Calculated properties

| formula | space group | system | method | remark | result | lab value |
|---|---|---|---|---|---|---|
| GaAl3P2Sb2 | Cm | (010) surface, 6.2 Å film | AM05 | doubtful: it includes the strain energy of another functional's geometry | specific surface energy 0.70 J m⁻² | - |
| scandium orthoaluminate perovskite (100) surface | Pnma, No. 62 | film thickness 5.2 Å | HSE06 | - | calculated energy gap 4.60 eV | - |
| iridium monoboride (11-20) surface | P-6m2, No. 187 | film thickness 7.5 Å | r²SCAN | - | work function Φ 5.41 eV | - |
| CoIr₂ (100) surface | C2/m, No. 12 | film thickness 18.6 Å | MACE-MPA-0 (machine-learned potential) | - | specific surface energy 2.86 J m⁻² | - |
| Ti₁₀BC₅Si₄ | P2/m, No. 10 | - | PBEsol | - | calculated energy gap 0.00 eV | - |
| ZnScGe | P6₃/mmc, No. 194 | - | HSE06 | - | density of states N(E) averaged over approximately EF ± 0.4 eV 0.165 states/eV per atom | - |
| Ga₄Co₂RuY (10-10) surface | R-3m, No. 166 | film thickness 4.7 Å | LDA | - | density of states N(E) averaged over approximately EF ± 0.2 eV 0.847 states/eV per atom; spin polarization near EF -5.66 %; largest local magnetic moment (spin contribution) 0.866 μ_B | - |
| SnFBr | P21/m | sheet, 3 layers | TPSS | - | E_vac − E_CBM 2.13 eV | - |
| Al₅ZnS₈ | I-4m2, No. 119 | neutral S monovacancy (next to 3 Al and 1 Zn), 28-atom supercell, referenced to the pure elements | HSE06 | doubtful: it includes the strain energy of another functional's geometry | defect formation enthalpy ΔHf 3.39 eV | - |
| Al₂GaN₃ (10-10) surface | P31m, No. 157 | film thickness 4.7 Å | r²SCAN | - | E_vac − E_CBM 3.48 eV | - |
| TiIrGe | P-6m2 | neutral Ti vacancy, 36-atom cell | PBEsol | doubtful: the average over energy may be far from the value at the Fermi level itself, and can even change the other way | density of states N(E) averaged over approximately EF ± 0.4 eV 0.653 states/eV per atom | - |
| TaYN₂O (110) surface | Pmc2₁, No. 26 | film thickness 6.3 Å | TASK | - | E_vac − E_CBM 3.00 eV | - |
| ZnCu₂O₄ | I4₁/amd, No. 141 | Ga-on-Zn substitution, 1 out of 4 | HSE06 | not the ground state; doubtful: it includes the strain energy of another functional's geometry | substitution energy E_sub -1.42 eV | - |
| SnBeSb₂ | I-42d, No. 122 | - | r2SCAN+D3(BJ) | - | calculated energy gap 0.28 eV | - |
| GaInS₂ | C2/c, No. 15 | - | PBEsol | - | mean atomic volume 23.3 Å^3/atom | - |
| AuGeP₂ (110) surface | I-42d, No. 122 | film thickness 9.8 Å | optB88-vdW | - | work function Φ 5.31 eV | - |
| In₂AgMnSe₂S₂ | Fmm2, No. 42 | - | vdW-DF2 | doubtful: it includes the strain energy of another functional's geometry | MnAgIn₂Se₄–MnAgIn₂S₄ mixing energy (I-42m endmembers as reference) 2.969 meV/atom | - |
| calcium diiodide | R-3m, No. 166 | S-on-I substitution, 1 out of 24 | HSE06+D3 | doubtful: differences from other cells or methods may come from unequal k-meshes, smearings or other settings | largest local magnetic moment (spin contribution) 0.493 μ_B | - |
| InV₄C₂As | P-6m2, No. 187 | - | r²SCAN | - | mean atomic volume 12.5 Å^3/atom | - |
| Co₂Fe₈Si | C2/m, No. 12 | - | r2SCAN+rVV10 | - | formation energy from the elements -0.13 eV per atom | - |
| SrZrPt2 | P4/mmm | (110) surface, 4.8 Å film | r2SCAN+SOC | - | work function Φ 2.90 eV | - |
| Zn₂Ag₃La (10-10) surface | P6₃/mmc, No. 194 | film thickness 7.9 Å | PBEsol | - | calculated energy gap 0.00 eV | - |
| Y₂I₂Cl | C2/m, No. 12 | Hf-on-Y substitution (next to 1 Cl), 1 out of 12 | HSE06+D3(BJ) | - | calculated largest spacing between adjacent energy levels near the Fermi level 0.989 eV; calculated gap between the highest occupied and lowest unoccupied levels 0.989 eV; total spin moment ms of the cell 1 μ_B; largest local magnetic moment (spin contribution) 0.406 μ_B | - |
| palladium ditelluride | P-3m1, No. 164 | Ag-on-Pd substitution, 1 out of 9 | r²SCAN | - | density of states N(E) averaged over approximately EF ± 0.4 eV 0.473 states/eV per atom | - |
| PdAgZn2 | Fm-3m | - | PBEsol | - | mean atomic volume 14.4 Å^3/atom | - |
| ferroelectric lithium metatantalate | - | Sc-on-Li substitution, 1 out of 8 | optB88-vdW | doubtful: it includes the strain energy of another functional's geometry | substitution energy E_sub -0.22 eV | - |
| CrN | P63/mmc | (11-20) surface, 6.6 Å film | LDA | doubtful | work function Φ 4.58 eV | - |
| Cd₂STe | R3m, No. 160 | - | LAK | - | calculated energy gap 0.63 eV | - |
| Sb2SSeI2 | Pm | sheet, 1 layer | TASK | doubtful | ionization energy 6.04 eV | - |
| BiScS₂ | - | slab cut parallel to the (010) plane, approximately 7 Å in thickness, {11-20}-oriented in the parent hexagonal frame, lutetium in place of the outermost scandium | PBEsol | - | mean nearest-neighbour distance 2.575 Å; thickness d from the bottommost to the topmost atom 5.746 Å; nearest-neighbor distance between a substituted site and the rest of the film 2.498 Å | - |
| Li2SrGeS4 | I-42m | (100) surface, 13.0 Å film | SOGGA | doubtful: it includes the strain energy of another functional's geometry | specific surface energy 0.49 J m⁻² | - |
| hexagonal indium mononitride | - | Ru-on-In substitution, 1 out of 24 | r2SCAN+rVV10 | - | calculated largest spacing between adjacent energy levels near the Fermi level 0.312 eV; calculated gap between the highest occupied and lowest unoccupied levels 0.000 eV | undoped InN (P63mc): band gap = 0.69 eV |